Ir(111), with a quarter layer of O in fcc hollows (2×2), Si atom (bonded to O and 3 C) of intact adsorbed SiMe3(OH), coverage 0.98 per nm² by r2SCAN+rVV10 => bond length Si-O 1.71 Å, shortest bond length Si-C 1.85 Å, longest bond length Si-C 1.86 Å, height above the adsorbate-free surface's top heavy atom 2.5 Å
isolated slab with 6 metal-atom layers built from bulk ferroelectric Pca21 HfO2 in the (001) orientation, [001] polar axis, 1×2 in-plane cell, 3 F⁻ per 52 Å² cell added to the positive side, each paired with one F replacing O on the negative side by HSE06 on r2SCAN+rVV10 geometries (remark: not checked against measurements; it may have no barrier to the lower form; only metastable) => vacuum level at the polarization's positive face minus that at its negative face -0.09 eV
single Pd adatom at a square-microfacet (A-type) step on the Ni(111) surface by r2SCAN+rVV10 => energy at the step's foot relative to the terrace -1.027 eV
the reaction SiBr3Cl* → SiBr3* + Cl* on Sc/Si-terminated ScSi(010) (axes c < a < b) by rev-vdW-DF2 (remark: this method missed its lab check; the path may rise further; it probably has a faster way to split; only an estimate, as no saddle converged; further bonds break past the saddle) => activation barrier from the adsorbed reactant 0.00 eV, energy of the transition state relative to the gas-phase reactant -3.23 eV
adsorbate-free β-phase Ga2O3(010), ordered monolayer of the phosphonic acid C10H6F17O3P (R-PO(OH)2 → RPO3H* + H*, R = 1H,1H,2H,2H-perfluorodecyl, H* on a surface anion), 1.46 molecules per square nanometre, with 1 in the computational cell by rev-vdW-DF2 (remark: protons moved, so the layer isn't quite the equation's product) => number of gauche bonds in the tails 1 per cell, mean number of bonds to the surface 2 per molecule, mean bond length from the molecule's O to the surface's Ga 1.86 Å
reaction H2O2 + Y(OH)2(OHf(OH)3)(H2O) → Hf(OH)3(OOH) + Y(OH)3(H2O) in water, un-ionized molecules at 1 M in pure water, without explicit solvation by ωB97M-V/C-PCM//B3LYP-D4 (remark: checked against only a few measurements) => Gibbs energy of reaction at 25 °C 12.5 kJ/mol
reaction Cu(P(CH3)3)(Cp)* → Cu(Cp)* + P(CH3)3* on Al-terminated θ-CuAl2(001) precovered with 6.6 CH3 per nm², supercell area of 1.83 nm² by rev-vdW-DF2 (remark: this method missed its lab check on clean surfaces' barriers; the surface itself rearranges; the layer rearranges into a higher form than its reference, and a lower one may exist) => activation barrier from the adsorbed reactant 0.78 eV, energy of the transition state relative to the gas-phase reactant 0.17 eV
hydroxylated α-cristobalite SiO2(101) (single silanols, 4.9 OH/nm²), band of the O-H stretch of weakly hydrogen-bonded OH bonded to Si (the highest in wavenumber of 3 such; one mode per cell) at the reacting site after the step Hf-O-H* + HfCl4 → Hf-O-HfCl3* + HCl (earlier: HfCl4 binds at O-H and loses Cl as HCl, then H2O replaces the grafted group's Cl with OH, releasing HCl (three times)), 1.6 nm² surface cell by DFT (PBEsol) (remark: the product may have lower forms) => mean length of the stretching bonds 0.979 Å
amorphous oxide of In and Zn in the atomic ratio 2:1, Zn atom (bonded to 4 O; 3.20 Å from the defect) at interstitial H (charge +1; as a hydroxyl; nearest metals In at 2.6 Å, Zn at 2.6 Å, In at 2.7 Å, In at 2.7 Å and In at 3.0 Å) by r2SCAN meta-GGA (remark: not checked against measurements; a learned potential made the glass; includes a lasting rearrangement of the glass; without the cell's charged background, about 0.2 eV higher per unit of positive charge; with the core hole its sign may differ) => initial-state Zn 1s binding-energy shift (relative to its element's mean in the defect-free film) 0.05 eV, initial-state Zn 1s binding-energy shift (relative to the same atom without the defect) 0.15 eV
Mo(110)/a-Al2O3/Mo(110) MIM structure with 6.2 added oxygen atoms per nm², interstitial C (in the electrode's outer plane; nearest its centre are C at 0.0 Å, Mo at 2.0 Å and Mo at 2.0 Å) in a stack by PBEsol on r2SCAN geometries (remark: atoms' shifts narrowly missed their lab check; one small model of the interface; the stack has a lower, rebuilt form; includes a wider rearrangement of the stack) => initial-state Mo 3d binding-energy shift caused by the defect (one atom 2.0 Å from the defect's centre, the lower in value of 2 sorts there) -0.11 eV, initial-state Mo 3d binding-energy shift caused by the defect (one atom 2.0 Å from the defect's centre, the higher in value of 2 sorts there) -0.03 eV, initial-state Mo 3d binding-energy shift caused by the defect (mean over 3 atoms 2.2 Å from the defect's centre) -0.06 eV, initial-state O 1s binding-energy shift caused by the defect (one atom 2.8 Å from the defect's centre, the lower in value of 2 sorts there) -0.40 eV, initial-state O 1s binding-energy shift caused by the defect (one atom 2.8 Å from the defect's centre, the higher in value of 2 sorts there) -0.15 eV, initial-state O 1s binding-energy shift caused by the defect (one atom 3.3 Å from the defect's centre) -0.29 eV
gaseous MoCl2F2 by ωB97X-D3(BJ) => dipole moment 0.35 D
O vacancy with 2 of its neighboring O swapped for 2 N, near the a-Al2O3/a-InGaZnO4 interface, 6.4 Å into the a-InGaZnO4 from interface 1 by HSE06 hybrid DFT (remark: one site in one model; includes a wider rearrangement of the stack; an unsure charge correction; this method missed its lab check) => transition level above valence band of amorphous InGaZnO4 (+5/+4) 1.31 eV